First-principles data

Task: estimate the DFT (PBEsol) result for TiMn2Ga (P4/mmm, No. 123) (remark: doubtful).
Answer: V/N 12.6 Å3/atom

Task: estimate the DFT (PBEsol) result for Al5Ga3P6Sb2 (Cm, No. 8).
Answer: reciprocal of the direction-averaged inverse hole effective mass 0.249 mₑ

Q: What does rMS-RPBEl give for VW3S4Te4 (P3m1, No. 156) (remark: doubtful: it includes the strain energy of another functional's geometry)?
A: The formation energy from the elements is -0.21 eV atom⁻¹.

Task: estimate the HSE06 hybrid DFT result for Sr2Pd2Ag (C2/c, No. 15).
Answer: mean density of states in a window of roughly ±0.2 eV centred on E_F 0.273 states/eV per atom and ΔE (vs. Immm phase) 9.91 meV atom⁻¹

Task: estimate the LAK result for Fe6PbSi (R-3m, No. 166) (remark: doubtful).
Answer: formation energy from the elements 0.27 eV atom⁻¹

Q: What does r2SCAN meta-GGA give for Ba2ScFeO6 (Fm-3m, No. 225)?
A: The length of lattice vector a is 8.005 Å, the crystal density is 6.105 g/cm³ and the average nearest-neighbour interatomic distance is 2.097 Å.

Task: estimate the DFT (PBEsol) result for AuCu3Sn4 (C2/m, No. 12) (-0.8% biaxial strain parallel to (100)).
Answer: V/N 19.2 Å3/atom

Q: What does DFT (PBEsol) give for Al4CO4 (aluminium tetraoxycarbide) (Cmc21, No. 36) (+2% biaxial strain parallel to (001))?
A: The electron effective mass m* is 0.37 mₑ.

Q: What does r2SCAN meta-GGA give for Sn2TiS6 (P-31m)?
A: The calculated smallest direct gap is 0.553 eV.

Task: estimate the SevenNet-0 (machine-learned potential) result for RuAuF6 (R-3m, No. 166).
Answer: min. optical phonon freq. at Γ (imag. as negative) -62.43 1/cm

Task: estimate the OFR2 result for SrCuSBr (P4/nmm, No. 129).
Answer: formation energy from the elements -1.31 eV atom⁻¹

Task: estimate the DFT (PBEsol) result for VMnAl2 (P4/mmm, No. 123).
Answer: mean density of states in a window of roughly ±0.2 eV centred on E_F 0.718 states/eV per atom, spin polarization near the Fermi level 1.39 %, G_Hill 68.23 GPa, Hill-averaged Young's modulus 176.3 GPa, C11 304.7 GPa and C12 36.42 GPa

Q: What does GFN1-xTB (tight binding) give for MoRh8 (I4/mmm, No. 139)?
A: The min. optical phonon freq. at Γ (imag. as negative) is 91.48 1/cm.

Task: estimate the DFT (PBEsol) result for V4CrMo (Cmmm).
Answer: mean density of states in a window of roughly ±0.2 eV centred on E_F 1.141 states/eV per atom, G_Hill 60.64 GPa, Hill-averaged Young's modulus 166.8 GPa, Poisson's ratio (Hill) 0.375, longitudinal sound speed in the polycrystalline material 6.368 km s⁻¹ and aggregate shear-wave velocity V_S 2.845 km s⁻¹

Q: What does r2SCAN meta-GGA give for Pd8Mn (I4/mmm) (no spin)?
A: The mean density of states in a window of roughly ±0.4 eV centred on E_F is 1.629 states/eV per atom.

Task: estimate the HSE06 hybrid DFT result for Y2Co4SiGe (Amm2) (spins alternating (010) planes).
Answer: mean density of states in a window of roughly ±0.4 eV centred on E_F 0.438 states/eV per atom and largest atomic spin magnetic moment 1.581 μB